Within DFT (PBEsol), a S_{Au} center in face-centered cubic Au (remark: it may have changed its form; this method missed its lab check) is found to have a formation energy shift under +2% in-plane biaxial strain on (111), energetically preferred orientation of -86 meV.